Within r2SCAN ΔSCF on r2SCAN+rVV10 geometries, a surface Ru atom (bonded to 6 Al and 4 Ru, and to Pt of the adsorbate; level with the adsorbate-free surface's top heavy atom) beside intact adsorbed Pt(MeCp)Me3 on clean RuAl(110) (adsorption density 1.00 nm⁻²) (remark: its lab check passed, but had no case like this; partly dissociated, with a bond stretched by over 18%; at best metastable, as a reacted form is lower) is found to have a Ru 3d5/2 CLS relative to the substrate component of 0.09 eV, an initial-state contribution to the Ru 3d5/2 core-level shift relative to the substrate peak of 0.25 eV and a core-hole screening contribution to the Ru 3d5/2 BE shift relative to the substrate signal of -0.16 eV.
Within r2SCAN ΔSCF on r2SCAN+rVV10 geometries, a Ru atom (bonded to 7 C, and to Co of the surface) of intact adsorbed tricarbonyl(1,3-cyclohexadiene)ruthenium on bare Co(0001) (coverage 1.19 per nm²) (remark: not checked against measurements; less sure for a transition metal in a compound) is found to have a core-level Ru 3d5/2 binding-energy shift (relative to Ru bonded to 7 C in gaseous Ru(chd)(CO)3, after adding the adsorbate-free surface's work function) of -1.92 eV, an initial-state part of the Ru 3d5/2 shift (relative to Ru bonded to 7 C in gaseous Ru(chd)(CO)3, after adding the adsorbate-free surface's work function) of 0.60 eV and a final-state (screening) part of the Ru 3d5/2 shift (relative to Ru bonded to 7 C in gaseous Ru(chd)(CO)3, after adding the adsorbate-free surface's work function) of -2.52 eV.
A Ru atom (in O3Ru; bonded to 3 O, and to In of the surface) of reacted RuO4 (split into O3Ru (on In and P) and O (on In and P)) on clean InP(110) (adsorption density 0.68 nm⁻²) was studied in PBEsol ΔSCF on r2SCAN+rVV10 geometries (remark: not checked against measurements; other products may be lower; less sure, as electrons probably drifted into a level that the hole pulls down; less sure for a transition metal in a compound), where its Ru 3d5/2 binding energy shift relative to Ru bonded to 4 O in gas-phase RuO4 equals -9.07 eV.
A Ru atom (bonded to 4 C, and to 2 Si and 2 Ti of the surface) of intact adsorbed RuCp2 on clean (001) face of TiSi2 in the C54 structure (adsorption density 0.64 nm⁻²) was studied in PBEsol ΔSCF on r2SCAN+rVV10 geometries (remark: not checked against measurements; the thin slab distorts; the surface is metastable, as it has a lower form; partly dissociated, with a bond stretched by over 18%; a bond of the surface opens; less sure for a transition metal in a compound), where its core-level Ru 3d5/2 binding-energy shift (relative to Ru bonded to 10 C in gaseous RuCp2, after adding the adsorbate-free surface's work function) equals -2.67 eV.